{"compound": "a-InGaO (In:Ga = 1:5)", "system": "Ga atom (bonded to 4 O; 3.40 Å from the defect) at an O vacancy with two H 3.9 and 4.1 Å away (charge 0; as two H on metals; the missing O was bonded to 3 Ga; the metals nearest to the vacant site are Ga at 2.1 Å, Ga at 2.1 Å, Ga at 2.8 Å, Ga at 2.9 Å and Ga at 2.9 Å)", "method": "LAK on r2SCAN geometries", "remark": "such values missed their lab check; a learned potential made the glass; includes a lasting rearrangement of the glass", "⁷¹Ga QCC (C_Q) [MHz]": -13.4}